RPBE predicts that diffusion of nitrogen along the Σ3 (112)[1-10] symmetrical tilt grain boundary in face-centered cubic copper (remark: the same calculation in r2SCAN missed its lab check) has a substitutional nitrogen energy relative to the most stable nitrogen state there of 0.43 eV and a relative energy of interstitial N, referenced to the most stable N state there of 0.00 eV.
DFT (r2SCAN) predicts that N diffusion in bulk bcc W (remark: this method missed its lab check) has a substitutional nitrogen energy relative to the most stable nitrogen state there of 0.93 eV and a relative energy of interstitial N, referenced to the most stable N state there of 0.00 eV.
DFT (r2SCAN) predicts that nitrogen diffusing along a symmetric Σ3 (112)[1-10] tilt grain boundary in BCC tantalum (remark: this method missed its lab check) has a substitutional nitrogen energy relative to the most stable nitrogen state there of 2.91 eV and a relative energy of interstitial N, referenced to the most stable N state there of 0.00 eV.
DFT (r2SCAN) gives N diffusion along the coincidence interface of Mo(110) with Ta-terminated WC-type TaN(0001) (matched at 15:14 surface cells, rotated by 0.4°, TaN strained by 1.4% and -0.7%) (remark: this method missed its lab check; an idealized interface) a substitutional nitrogen energy relative to the most stable nitrogen state there of 2.65 eV and a relative energy of interstitial N, referenced to the most stable N state there of 0.00 eV.
DFT (PBEsol) predicts that N diffusion along the Σ9 (221)[1-10] symmetric tilt grain boundary in bcc Mo (remark: the same calculation in r2SCAN missed its lab check) has a substitutional nitrogen energy relative to the most stable nitrogen state there of 0.47 eV and a relative energy of interstitial N, referenced to the most stable N state there of 0.00 eV.